First-principles data

Compound & Space group & Case & Method & Remark & Result \\
\hline
monoclinic HfO$_2$ & P2$_1$/c, no. 14 & N substitutional on O, charge 0, spin 1/2, on the O site with 3 Hf at a mean 2.08 Å, about C1 symmetry, nucleus: O with 3 Hf at 2.03 to 2.15 Å, 2.78 Å from the atom with the most spin & PBEsol on HSE06 geometries & this charge is never the stable one & isotropic ¹⁷O hyperfine constant A$_{iso}$ -10.1 MHz; ¹⁷O axial hyperfine parameter b with A∥ = a + 2b -7.20 MHz; ¹⁷O quadrupolar coupling constant C$_Q$ 0.80 MHz; site spin magnetisation (Voronoi-cell integration) 0.045 electrons \\
loss of one H atom from surface-bound Ti(CH$_3$CH(CH$_2$)CH$_3$)I3 yielding Ti(CH$_3$C(CH$_2$)CH$_3$)I3 and H adsorbates on aluminum-terminated Al$_3$Ti(110) & - & - & rev-vdW-DF2 & this method missed its lab check; further bonds break past the saddle & intrinsic activation energy of the surface step, from the adsorbed reactant 1.17 eV \\
hydroxylated wurtzite ZnO(0001) with a bridging OH density of 5.6 × 10¹⁴ cm⁻² & - & surface O atom (bonded to H and Zn, and to Ga of the adsorbate; donating an H bond to O; 0.5 Å above the adsorbate-free surface's top heavy atom) beside the adsorbed product of the step O-H* + GaEt3 → O-GaEt2* + C2H6, coverage 0.92 per nm² & r2SCAN ΔSCF on r2SCAN+rVV10 geometries & its lab check passed, but had no case like this; the slab has an unscreened polarization field; the slab's own field lowers the top's lines by roughly 0.2 eV against the substrate's; the product may have lower forms & BE(O 1s) relative to E$_{vac}$ of the surface prior to adsorption (single-line experimental calibration) 534.41 eV; O 1s core-level shift with respect to the substrate line 1.13 eV; initial-state contribution to the O 1s core-level shift relative to the substrate peak 0.07 eV \\
Mo (110), bare & - & MoOCl4 adsorbed on a full inhibitor layer of trimethoxy(propyl)silane (bound by Si(nPr)(OMe)3 → SiC5H13O2* + CH2O* + ½ H2; 2.0 per nm²), less one molecule per cell,, 1.54 nm² cell & rev-vdW-DF2//r2SCAN+rVV10 & not checked against measurements; its electronic state is in doubt & ΔE$_{ads}$ for the molecularly adsorbed state (negative = stable) -6.19 eV \\
p(2×2) asymmetric-dimer reconstruction of clean Si(100) & - & surface Si atom (bonded to 3 Si, and to N of the adsorbate; 0.4 Å below the adsorbate-free surface's top heavy atom) beside intact adsorbed Co(CO)3(NO), coverage 0.85 per nm² & PBEsol ΔSCF on r2SCAN+rVV10 geometries & its lab check passed, but had no case like this & BE(Si 2p3/2) relative to E$_{vac}$ of the surface prior to adsorption (single-line experimental calibration) 104.66 eV; Si 2p3/2 core-level shift with respect to the substrate line 0.32 eV \\
amorphous InGaZnO$_4$ with a low mass density of 5.24 g cm⁻³ & - & Ga atom (neighbours O at 1.82, 1.83, 1.85 and 1.89 Å; nearest metal Zn at 3.13 Å; 4.71 Å from the defect) at an O vacancy (charge +1; the missing O was bonded to 2 Ga and 1 Zn; nearest metals Ga at 1.8 Å, Zn at 2.1 Å, Ga at 2.7 Å, Zn at 3.1 Å and Zn at 3.6 Å) & HSE06 on r2SCAN geometries & not checked against measurements; a learned potential made the glass; this method's Ga and In couplings were 30 to 70% too small in two measured radicals; the isotropic part lacks core polarization; this form is never the stable one in HSE06 & Fermi contact term of the ⁶⁹Ga nucleus 54.6 MHz; ⁶⁹Ga hyperfine tensor eigenvalue closest to zero 51.9 MHz; intermediate-magnitude principal value of the ⁶⁹Ga hyperfine tensor 52.3 MHz; ⁶⁹Ga hyperfine tensor eigenvalue of greatest magnitude 59.5 MHz \\
α-Ga$_2$O$_3$ & - & Fe substitutional on Ga, neutral, 5 unpaired electrons, 1e20 defects/cm³ & PBEsol (partly with r2SCAN force constants) + T-matrix and Boltzmann transport & the same calculation in r2SCAN missed its lab check; leaves out scattering by the defect's spin or reorientation & mean phonon-defect scattering rate τ⁻¹ at a frequency of 1.5 THz 0.046 ns⁻¹; mean phonon-defect scattering rate τ⁻¹ at a frequency of 2 THz 0.15 ns⁻¹; mean phonon-defect scattering rate τ⁻¹ at a frequency of 3 THz 1.0 ns⁻¹; mean phonon-defect scattering rate τ⁻¹ at a frequency of 4 THz 4.2 ns⁻¹; mean phonon-defect scattering rate τ⁻¹ at a frequency of 6 THz 2.5 ns⁻¹; mean phonon-defect scattering rate τ⁻¹ at a frequency of 8 THz 10 ns⁻¹ \\
the aqueous cleavage of the Si-N bond of Si(OH)-NH at a corner of the cage Si4(NH)6, whose other corners bear H (a cluster model of silicon nitride) by HF & - & 3 further explicit waters, etchant at 1 mol/L, associative path & r2SCAN-D4/SMD//B3LYP-D4 & this method missed its lab check; the change with temperature is unreliable; ωB97M-V's Si-N barriers are far below those from measured etch rates & log10 of the Eyring rate constant per bond (s⁻¹) at 80 °C and 1 M etchant 10.0 \\
F/NH-terminated amorphous Si$_3$N$_4$ (4.3 F nm⁻², 4.3 NH nm⁻²) & - & reaction Mo(CO)6 → Mo(CO)5* + CO, 1.16 nm² cell, gas at 10 Pa & transition-state theory on rev-vdW-DF2//r2SCAN+rVV10 & this method missed its lab check on sticking probabilities; its edge-sharing tetrahedra may be unusually reactive; one patch of a glass that a learned potential made; the slab has a lower form & log10(net TOF / s⁻¹) at 150 °C, without competing reactions -11.2; log10(net TOF / s⁻¹) at 250 °C, without competing reactions -9.1; log10(net TOF / s⁻¹) at 350 °C, without competing reactions -7.6; log10(net TOF / s⁻¹) at 450 °C, without competing reactions -6.4 \\
dehydrated a-SiO$_2$ (strained, exposed Si sites, 1.4 free OH nm⁻²) & - & O atom (bonded to H and P; accepting an H bond from O, donating an H bond to O; one of 2 alike) of intact adsorbed BuPO3H2, coverage 0.69 per nm² & HSE06 ΔSCF on r2SCAN+rVV10 geometries & its lab check passed, but had no case like this; one small patch, and a learned potential made the glass; the surface is metastable, as it has a lower form; at best metastable, as a reacted form is lower & BE(O 1s) relative to E$_{vac}$ of the surface prior to adsorption (single-line experimental calibration) 539.50 eV; O 1s core-level shift with respect to the substrate line 1.34 eV \\
Si$_4$O$_5$N$_2$ in the amorphous state & - & one Kr atom & r2SCAN+rVV10 & not checked against measurements; a learned potential made the glass & activation energy for permeation, from the gas phase to the top of the easiest path through the glass (median of 5 cells) 3.03 eV; permeation barrier including zero-point energy, from the gas phase to the top of the easiest path through the glass (median over 5 cells) 3.06 eV; energy barrier for diffusion along the easiest path through the glass (highest point minus lowest-energy site, median of 5 supercells) 3.31 eV; ZPE-corrected diffusion barrier (highest point on the lowest-barrier path through the glass, relative to the most stable site, median of 5 cells) 3.32 eV \\
gaseous Ta(OH)2 & - & name: dihydroxotantalum & ωB97M-V without VV10//ωB97X-D3(BJ) & not checked against measurements; a ground state's spin is unsure & mean static electronic polarisability 10.2 Å^3 \\